{"formula": "Al7P3As4", "sg": "R3m", "case": "neutral Al-on-As antisite (site 2 of 4), 56-atom cell", "xc": "CAM-B3LYP", "calculated gap between filled and empty levels [eV]": 0.000}
{"formula": "Hf2S3Se", "sg": "P3m1", "case": "neutral H interstitial, 24-atom cell", "xc": "DFT (LDA)", "calculated gap between filled and empty levels [eV]": 0.000}
{"formula": "rhombohedral Li3TaSSe3", "sg": "R3m", "case": "arsenic-for-selenium substitution, 1/12 substitution", "xc": "DD-r2SCANH", "calculated gap between filled and empty levels [eV]": 2.593, "net spin moment of the cell [μB]": 1, "largest spin moment on one atom [μB]": 0.338}
{"formula": "ZnSeO3", "sg": "Pnma", "case": "P substituting for O (1-fold site), 8.33% P", "xc": "BEEF-vdW", "calculated gap between filled and empty levels [eV]": 0.689}
{"formula": "SnSi11", "sg": "P31m", "case": "neutral Cu interstitial, 36-atom cell", "xc": "GFN1-xTB (tight binding)", "calculated gap between filled and empty levels [eV]": 0.000}
{"formula": "triclinic In2PSb", "sg": "P1", "case": "neutral phosphorus-site vacancy (site 1 of 2), 36-atom simulation cell", "xc": "DFT-HSE06", "remark": "doubtful: a missing or small moment may come from starting with too little spin, or none", "calculated gap between filled and empty levels [eV]": 0.000}
{"formula": "breyite (CaSiO3)", "sg": "P-1", "case": "Ag substituting for Ca (site 1 of 3), 1 in 6", "xc": "DD-PBE0", "calculated gap between filled and empty levels [eV]": 4.152, "net spin moment of the cell [μB]": 1, "largest spin moment on one atom [μB]": 0.630}
{"formula": "HfZrZn2", "sg": "P4/mmm", "xc": "vdW-DF-cx", "calculated gap between filled and empty levels [eV]": 0.000}